Computed values

Q: What does r2SCAN+rVV10 give for rhombohedral TlIBr2 (R-3m)?
A: The hole mass (in the ab plane) is 4.0 m_e and the hole mass (along c) is 1.5 m_e.

Q: What does DFT (r2SCAN) give for NaLiBeF4 (Pnma)?
A: The hole mass (along c) is 8.3 m_e, the hole mass (along b) is 14 m_e and the hole mass (along a) is 27 m_e.

Q: What does DFT (r2SCAN) give for tetragonal LiSr2CoN2 (lithium strontium cobalt nitride) (P42/mnm)?
A: The hole mass (in the ab plane) is 5.7 m_e and the hole mass (along c) is 20 m_e.

Q: What does r2SCAN+rVV10 give for Ba2MgCl6 (P21/c)?
A: The hole mass (at 15° from a) is 1.4 m_e, the hole mass (along b) is 6.4 m_e and the hole mass (at 15° from the normal to the ab plane) is 9.2 m_e.